Crystal & Case & Theory & Remark & Result \\
\hline
H₃PO₄-promoted Si–N hydrolysis of the silicon nitride model cluster Si(NH₂)₃-NH₂ in water & associative pathway, 3 additional explicit waters, etchant concentration 1 mol/L & r2SCAN-D4/SMD//B3LYP-D4 & this method missed its lab check; in ωB97M-V/SMD it lies below a neighboring minimum, so is no barrier from that side & G_rel of the 2nd TS (2 H transfers, T = 25 °C, zero at isolated reactants) -36.4 kJ/mol \\
Ti silicate Ti-O scission by HF with H₃O⁺ (aqueous, cluster model Ti(OSiH₃)₂(OH)-OSiH₃) & microsolvated by 3 additional H2O, c(preassociated etchant) = 1 mol/L, entering ligand first adds to the metal center & r2SCAN-D4/SMD//B3LYP-D4 & this method missed its lab check; in ωB97M-V/SMD it lies below a neighboring minimum, so is no barrier from that side; includes the metal's uptake of water; the metal may hold too few waters; forms with a further bridge, which can be much lower, were left out & G(TS2) − G(separated reactants) for H transfer at 25 °C -26.2 kJ/mol \\
breaking of the Ge-O bond in a cluster model of GeO₂, Ge(OH)₃-OGe(OH)₃, on reaction with F⁻ in the aqueous phase & no extra explicit H2O, [etchant] = 1 M, associative mechanism & ωB97M-V/SMD//B3LYP-D4 & this method missed its lab check; the vibrations don't confirm a saddle; with so few waters the separated reactants lie too high, so the etchant seems too reactive & G(TS2) − G(separated reactants) for the Ge–O bond-breaking step at 25 °C -17.2 kJ/mol \\
H₃PO₄-induced Si–O scission of Si(OSiH₃)₂(NH₂)-OSiH₃ (SiON cluster model) in water & associative pathway, 3 additional explicit waters, etchant concentration 1 mol/L & ωB97M-V/C-PCM//B3LYP-D4 & this method missed its lab check; no saddle was found, so a constrained structure stands in for it & ΔG‡ of the second TS (Si–O scission with H transfer, 25 °C) measured from the separated reactants 32.2 kJ/mol \\